Simulation summary

According to hybrid DFT (HSE06), Cu2PdZn4 [I4/mmm, tetragonal] has a cell volume per atom of 15.0 Å3/atom.
At the SevenNet-l3i5 (machine-learned potential) level, La5Au [P4/mmm, tetragonal] shows a cell volume per atom of 34.3 Å3/atom.
At the DFT (r2SCAN) level, Al2InP3 [P6322, hexagonal] shows a cell volume per atom of 17.8 Å3/atom.
According to r2SCAN+D3(BJ), CaMg3Se4 [Cm, monoclinic] (uniaxial strain ε = -3.6% along [010]) has a cell volume per atom of 27.6 Å3/atom.
At the DFT (r2SCAN) level, rhombohedral Ni3C (biaxially strained by -1% in the (10-10) plane) shows a cell volume per atom of 9.5 Å3/atom.
At the hybrid DFT (HSE06) level, AuAlS2 [I-42d, tetragonal] shows a cell volume per atom of 20.9 Å3/atom.
At the hybrid DFT (HSE06) level, BaGeSb [P-6m2] shows a cell volume per atom of 33.2 Å3/atom.
According to DFT (LDA), Li5CdCu4 [Cmmm, orthorhombic] has a cell volume per atom of 13.0 Å3/atom.